Nb (space group Im-3m), suspended 0.57 nm diameter [111]-oriented nanowire, 4 atoms per repeat, 300 K, current along the wire
functional: RPBE on rescaled r2SCAN geometries
remark: not checked against measurements
ballistic conductance at -0.2 eV relative to the Fermi level: 4.10 G₀
ballistic conductance at -0.1 eV relative to the Fermi level: 4.66 G₀
ballistic conductance at +0.1 eV relative to the Fermi level: 4.88 G₀
ballistic conductance at +0.2 eV relative to the Fermi level: 6.01 G₀

trimethylsilylated α-cristobalite SiO2(101) (2.4 OSiMe3/nm², 2.4 OH/nm²), surface C atom (bonded to 3 H, and to C of the adsorbate; 1.2 Å below the adsorbate-free surface's top heavy atom) beside reacted butanal (turned into C5H11O (with CH3 from the slab, on Si)), coverage 0.61 per nm²
functional: r2SCAN+rVV10
remark: one of several forms of this termination; other products may be lower
interatomic distance between bonded C and H atoms: 1.09 Å
bond length from surface C to adsorbate C: 1.52 Å

SiH2Cl adsorbed on the CH2CHCH2-precovered Si-terminated CoSi2(111) surface (6.3 CH2CHCH2/nm²), 1.12 nm² cell
functional: RPBE//rev-vdW-DF2
remark: the same calculation in rev-vdW-DF2 missed its lab check on clean surfaces; the surface itself rearranges; the layer rearranges into a higher form than its reference, and a lower one may exist; the search may have missed a lower arrangement of the layer
formation energy E_f with respect to gaseous SiH4, HCl and H2: 0.64 eV
change in adsorbate binding energy from the clean surface (positive = weakened, negative = strengthened): 1.74 eV

MeCp-precovered Ir(111) (1.2 ligands/nm²) with adsorbed H2, 1.61 nm² cell
functional: rev-vdW-DF2
remark: this method missed its lab check on clean surfaces
E_ads (negative if bound): -0.08 eV

aniline adsorbed on bare monoclinic HfO2(001), coverage 0.95 per nm², intact
functional: RPA@PBEsol//r2SCAN+rVV10
remark: not checked against measurements; the surface is metastable, as it has a lower form
adsorption energy E_ads (negative = exothermic): -1.56 eV

anatase-phase TiO2, (001) film strained 50% of the way to the lattice of LaNiO3, space group I41/amd, the ideal anatase cell's axes a ≤ b, single domain at 0 K and fixed strain
functional: DFT-LDA
remark: the same calculation in r2SCAN+rVV10 missed its lab check
mean zero-frequency dielectric permittivity ε(0): 46.3
out-of-plane static dielectric constant: 27.4
static κ along the a axis: 55.7
static permittivity εb: 55.7
static k value in the c direction: 27.4

am-In2O3, O atom (bonded to 3 In; 3.95 Å from the defect) at an O vacancy (charge +2; the missing O was bonded to 3 In; nearest metals In at 2.1 Å, In at 2.1 Å, In at 2.3 Å, In at 3.5 Å and In at 3.6 Å)
functional: r²SCAN
remark: such values missed their lab check; a learned potential made the glass; includes a lasting rearrangement of the glass
¹⁷O quadrupolar coupling constant C_Q: 5.20 MHz
electric-field-gradient (EFG) asymmetry η: 0.71

atomic Mo adsorbed on Mo(110)
functional: rev-vdW-DF2
remark: this method missed its lab check
formation energy relative to Mo(s): 1.12 eV